According to r²SCAN, Ti5In2N3 in R-3m has a bulk elastic modulus of 166 GPa. According to r²SCAN, TbLi3As2 in P-3m1 has a mass density of 5.20 g/cm^3 and an energy relative to competing phases of -5 meV atom⁻¹. At the r²SCANh level, TiAlNaO4 in Pmc21 shows a calculated direct band gap of 3.64 eV, a mass density of 3.99 g/cm^3 and an energy relative to competing phases of 23 meV atom⁻¹. According to AFQMC on cohesion (against r²SCAN), Ca3SrO4 in Pm-3m has an AFQMC correction to E_coh of -0.14 eV atom⁻¹.